First-principles data

Formula  Symmetry  Case  Method  Result
Fe4TbGe2  #136  -  r2SCAN  B0 126 GPa
PtAcPO  #139  no spin  r2SCAN+rVV10  volume per atom 19 Å^3/atom
(1 0 1)-oriented ZnPd2Ni surface  #225  -  r2SCAN  vacuum work function 4.5 eV
FeY2S4  #62  -  r2SCAN+rVV10  volume per atom 21 Å^3/atom